compound & symmetry & case & functional & remark & result \\
\hline
cubic Y2O3 & Ia-3 & substitutional N impurity at the O site adjacent to a vacant Y site, charge state +2, C1 symmetry & PBEsol at r²SCAN's lattice & - & ⟨d(N–O)⟩ over 2 O neighbors of the defect N 1.266 Å \\
the reaction Ir(EtCp)(chd)* → Ir(EtCp)* + chd* on Ir(111) precovered with 5.6 NH per nm² & - & 1.61 nm² cell, chd: 1,3-cyclohexadiene & harmonic transition-state theory on r²SCAN+rVV10//rev-vdW-DF2 & the same calculation in rev-vdW-DF2 missed its lab check on clean surfaces' barriers; the layer rearranges into a lower form than its reference; the surface itself rearranges; counts from the reactant's rearranged layer; the top may be too high, as its layer is in a higher form than the reactant's; the search may have missed a lower arrangement of the layer; DFT didn't follow the whole path; may be too fast, as any rise to the separated fragments isn't counted & log10 k_f(200 °C) in s⁻¹ -12.1; log10 k_f(300 °C) in s⁻¹ -7.6; log10 k_f(400 °C) in s⁻¹ -4.4 \\